{"formula": "CoBa2N2", "sg": "C2/m", "xc": "r²SCAN", "mean spins with what they induce (Co) [μB]": 1.91}
{"formula": "Li2MnP4O12", "sg": "Pnma", "xc": "r2SCAN+U", "mean spins with what they induce (Mn) [μB]": 5}
{"formula": "LaFeO4", "sg": "P-1", "xc": "r2SCAN+U", "mean spins with what they induce (Fe) [μB]": 3}
{"formula": "Cr4AlAgSe8", "sg": "F-43m", "xc": "r²SCAN", "mean spins with what they induce (Cr) [μB]": 3}
{"formula": "CoKF4", "sg": "Cmcm", "xc": "r2SCAN+U", "mean spins with what they induce (Co) [μB]": 4}
{"formula": "Rh2PdMgO6", "sg": "Cmmm", "xc": "r²SCAN", "mean spins with what they induce (Rh) [μB]": 0.82}
{"formula": "WCrMg2O6", "sg": "P21/c", "xc": "r2SCAN+U", "mean spins with what they induce (Cr) [μB]": 3, "mean spins with what they induce (W) [μB]": 1}
{"formula": "KMnVS3", "sg": "Cmcm", "xc": "r²SCAN", "remark": "With all its spins parallel, the crystal lies 169 meV per spin above this order in r2SCAN, which is far more than in the model. So its spins don't follow the model, and none of these values can be relied on", "mean spins with what they induce (Mn) [μB]": 4.36, "mean spins with what they induce (V) [μB]": 1.98}
{"formula": "Fe2FrTe3", "sg": "Cmcm", "xc": "r²SCAN", "mean spins with what they induce (Fe) [μB]": 3.72}
{"formula": "SrCr2P2", "sg": "I4/mmm", "xc": "r²SCAN", "mean spins with what they induce (Cr) [μB]": 2.92}
{"formula": "CrCaTeO6", "sg": "P-31c", "xc": "r²SCAN", "mean spins with what they induce (Cr) [μB]": 1.98}
{"formula": "CrMn2F6", "sg": "P42/mnm", "xc": "r2SCAN+U", "mean spins with what they induce (Mn) [μB]": 5, "mean spins with what they induce (Cr) [μB]": 4}
{"formula": "Gd2GeI2", "sg": "P-3m1", "xc": "r2SCAN+rVV10", "mean spins with what they induce (Gd) [μB]": 7}
{"formula": "Mn3PSe8", "sg": "R-3m", "xc": "r2SCAN+rVV10", "remark": "Some of its fitted couplings may be false, so none of these values can be relied on", "mean spins with what they induce (Mn) [μB]": 2.7}
{"formula": "PdGeTeO6", "sg": "P-31c", "xc": "r²SCAN", "mean spins with what they induce (Pd) [μB]": 1.92}
{"formula": "EuSi7N10", "sg": "Pc", "xc": "r2SCAN+U", "mean spins with what they induce (Eu) [μB]": 7}